Calculated properties

cubic GaBi12O20 (space group I23) | r²SCAN | ρ: 9.27 g/cm³ | E_hull (compound itself excluded from the hull): 23 meV per atom | E_coh: 3.95 eV atom⁻¹ | density of states at the Fermi level: 0.38 per eV per atom
cubic GaIn3Sb4 (1 0 0) surface (space group P-43m) | RPBE (remark: on (100), C nearest to In, O to In and Sb) | dissociative chemisorption energy of CO2 with fragments on neighbouring sites at the RPBE level: 1.65 eV
triclinic GaSm7Cs8Ge8Se32 (space group P1) | HSEsol (remark: 4f levels left out) | calculated E_g (with SOC): 2.26 eV
NbAuAl2 (space group P4/mmm), (001) surface | r²SCAN | electron work function: 5.0 eV